Crystal  Symmetry  Case  Theory  Remark  Result
BeZnSi2Sb2P2  No. 5  -  DFT-HSE06  -  hole mass (harmonic mean over directions) 0.209 m_e; energy of mixing from BeZnSi2P4 and BeZnSi2Sb4 in the I-4 structure 82.28 meV/atom
ScZn2SbS5O  No. 1  -  DFT-PBEsol  doubtful  mean electronic relative permittivity 11.93; long-wavelength refractive index (mean over directions) 3.453
LuCuGe  No. 194  on the lattice of LuCuSi  DFT-HSE06  -  computed band gap 0.00 eV
GeCu2O4  No. 70  -1% biaxial strain in the (110) plane  DFT-HSE06  -  strain normal to the (110) plane 0.763 %